{"compound": "rutile TiO2", "system": "Fe at the Ti position", "method": "DD-RSH-CAM", "r_min(Fe–O), charge state q = -2 [Å]": 2.06, "displacement of Fe from the lattice site in charge state -2 [Å]": 0.00}
{"compound": "wurtzite BeO", "space_group": "P63mc, hexagonal", "system": "Fe at the Be position", "method": "HSE06 hybrid DFT", "r_min(Fe–O), charge state q = -1 [Å]": 1.96, "displacement of Fe from the lattice site in charge state -1 [Å]": 0.02, "r_min(Fe–O), charge state q = -2 [Å]": 1.95, "displacement of Fe from the lattice site in charge state -2 [Å]": 0.21, "r_min(Fe–O), charge state q = -3 [Å]": 1.89, "displacement of Fe from the lattice site in charge state -3 [Å]": 0.32}